crystal; symmetry; system; functional; remark; result
hexagonal La2O3; -; vanadium replacing lanthanum, total spin moment of 0 μB in the +2 charge state and 1 μB in the +1 charge state; HISS; "the host also self-traps holes; such values missed their lab check"; "vertical emission energy for radiative hole capture at charge state +1 1.05 eV; vertical optical ionization energy, hole to the valence band, initial charge state +2 4.08 eV"
amorphous In-Ga-Zn oxide (In:Ga:Zn = 3:1:1); -; "In atom (bonded to 6 O; to 5 O without the defect; 3.77 Å from the defect) at an O vacancy holding one H (charge -1; as H on metal; the missing O was bonded to 2 In and 2 Zn; nearest metals Zn at 1.7 Å, In at 2.2 Å, Zn at 2.3 Å, In at 2.6 Å and Zn at 3.7 Å)"; r2SCAN; "such values missed their lab check, which had only other elements; a learned potential made the glass; it may ionize in a larger cell; metals trap two of the electrons, and in HSE06 such forms are almost never as stable as charge +1"; "nuclear quadrupole interaction constant C_Q(¹¹⁵In) 246 MHz; quadrupolar asymmetry 0.78"
rutile GeO2; P42/mnm; As on Ge's site, charge 0, spin 1/2, about D2h symmetry, nucleus: Ge with 6 O at 1.86 to 1.91 Å, 3.45 Å from the atom with the most spin, mean of 4 alike; DD-PBE0 on HSE06 geometries; this charge is never the stable one; "e²qQ/h of ⁷³Ge 19.1 MHz; Voronoi spin population of the atom 0.005 electrons"
hydroxylated (-111)-oriented monoclinic HfO2 surface with 2.3 × 10¹⁴ terminal and 2.3 × 10¹⁴ bridging OH per cm²; -; "band of the skeletal bend at CH bonded to two C (the 2nd highest in wavenumber of 3 such; one mode per cell) at the reacting site after the step OH* + aniline → NHPh* + H2O, simulation cell of 1.3 nm²"; PBEsol; "such values missed their lab check in r2SCAN+rVV10; the product may have lower forms"; band position (harmonic approximation) 615 1/cm
gaseous Fe(OH); -; name: hydroxoiron; G0W0@ωB97X-D3(BJ)//ωB97X-D3(BJ); "not checked against measurements; a ground state's spin is unsure"; "EB of occupied level 7 (numbered from the HOMO, degenerate levels grouped) 12.4 eV; EB of occupied level 8 (numbered from the HOMO, degenerate levels grouped) 13.0 eV; EB of occupied level 9 (numbered from the HOMO, degenerate levels grouped) 13.5 eV; EB of occupied level 10 (numbered from the HOMO, degenerate levels grouped) 14.2 eV; EB of occupied level 11 (numbered from the HOMO, degenerate levels grouped) 16.2 eV; EB of occupied level 12 (numbered from the HOMO, degenerate levels grouped) 17.0 eV"
diffusion of the pair of substitutional Ag and a vacancy on Al sites along the Σ5 (210)[001] symmetric tilt grain boundary in L12 Al3Sc; -; -; RPBE; not checked against measurements; segregation energy referenced to the identical defect in bulk Al3Sc (negative values favor segregation) -1.26 eV
amorphous SiO2 with 4.1 OH/nm²; -; "band of the antisymmetric C-H stretch of CH2 bonded to two C (mixed with the antisymmetric C-H stretch of CH2 bonded to C and Si; one mode per cell) at the reacting site before the step O-H* + O-Si(nPr)Cl2* → (O)2Si(nPr)Cl* + HCl (earlier: Si(nPr)Cl3 binds at O-H and loses Cl as HCl), simulation cell of 1.5 nm²"; r²SCAN+rVV10; "such values missed their lab check in r2SCAN+rVV10; one small patch, and a learned potential made the glass"; "band position (harmonic approximation) 3062 1/cm; Morse-corrected vibrational frequency 2932 1/cm; vibrational wavenumber in the harmonic approximation with hydrogen exchanged for deuterium 2267 1/cm"
gas-phase dissociative ionization e⁻ + Sb(NEtMe)2(OH) → Sb(NEtMe)(OH)⁺ + NEtMe + 2 e⁻; -; -; B2GP-PLYP-D3(BJ)//ωB97X-D3(BJ); not checked against measurements; thermochemical threshold Eth(0 K) 8.61 eV
reaction AlCpCl* → Al(Cp)* + Cl* on Al/Cu-terminated η2-CuAl(001) (axes b < c < a); -; -; optB88-vdW//rev-vdW-DF2; the same calculation in rev-vdW-DF2 missed its lab check; activation energy (Ea) relative to the adsorbed reactant state 0.23 eV
indium zinc oxide (amorphous, 1 In per 1 Zn); -; "O atom (bonded to 2 In and 1 Zn; to 3 In and 1 Zn without the defect; 2.12 Å from the defect) at interstitial H (charge +1; as a hydroxyl; nearest metals In at 2.6 Å, In at 2.6 Å, In at 2.8 Å, Zn at 2.9 Å and Zn at 3.1 Å)"; HSE06 on r²SCAN geometries; "such values missed their lab check; a learned potential made the glass"; ¹⁷O QCC (C_Q) 3.82 MHz
the reaction CH3CH2OH* → CH3CH2O* + H* on Ir(111) precovered with 1.9 (Cp) per nm²; -; 1.61 nm² cell; harmonic transition-state theory on rev-vdW-DF2; "this method missed its lab check on clean surfaces' barriers; the layer has a lower arrangement that the search missed"; "log10 kf(200 °C) in s⁻¹ 7.1; log10 kf(300 °C) in s⁻¹ 8.0; log10 kf(400 °C) in s⁻¹ 8.6; log10 of the backward rate constant in site⁻¹ s⁻¹ at 300 °C and unit coverages 7.7"
first intermediate in the aqueous oxidation of the Si-Si bond of SiH2(OH)-SiH3 (a cluster model of silicon) by H2O2 with HCl; -; "3 further explicit waters, etchant at 1 mol/L, its parts already together, multistep oxidation; at this point: adduct"; ωB97M-V/SMD//B3LYP-D4; -; "WBI of the Si–Si bond to the leaving group 0.98; charge of the central Si in Knizia's intrinsic atomic orbital scheme 0.79 e; intrinsic atomic orbital (IAO) charge of the departing silicon 0.35 e"
InGaZnO4; P2/m; Li on Zn's site next to W on In's site, Ga and Zn ordered in rows, charge 0, spin 1, on the In site with 6 O at a mean 2.19 Å, about C1 symmetry, nucleus: In with 6 O at 2.14 to 2.24 Å, 3.35 Å from the atom with the most spin; DD-PBE0 on HSE06 geometries; sensitive to the k-mesh; "¹¹⁵In nuclear quadrupole coupling constant 158 MHz; Voronoi spin population of the atom 0.017 electrons"
hafnon (HfSiO4); -; titanium replacing hafnium next to nitrogen replacing oxygen, charge 0, spin 1/2, about Cs symmetry, nucleus: Hf with 7 O at 2.10 to 2.28 Å and 1 N at 2.31 Å, 2.31 Å from the atom with the most spin; PBEsol on HSE06 geometries; -; Voronoi spin population of the atom -0.009 electrons
surface reaction cyclo[CH(SiCl2)CHCHCHCH]* → cyclo[CH(SiCl)CHCHCHCH]* + Cl* over the Si-terminated (021) facet of C49-phase TiSi2 (axes a < c < b); -; -; optB88-vdW//rev-vdW-DF2; the same calculation in rev-vdW-DF2 missed its lab check; activation energy (Ea) relative to the adsorbed reactant state 0.32 eV
wurtzite GaN; -; nitrogen-site vacancy next to zinc replacing gallium, charge 0, atom: Ga with 3 N at 1.95 to 1.96 Å, 1.9 Å from the defect; r2SCAN; the vacancy's electrons may be shared out unevenly; "QTAIM atomic charge of Ga in the ground state 1.21 e; Δq_Bader(Ga) relative to the pristine bulk -0.40 e"